Simulation summary

CuPdSb2 (space group No. 164) was studied in vdW-DF2, where its volume equals 23.2 Å³/atom.